Calculations on Ca$_{3}$N$_{2}$ (P6$_{3}$/mmc) with LDA yield a volume of 17.9 Å³/atom.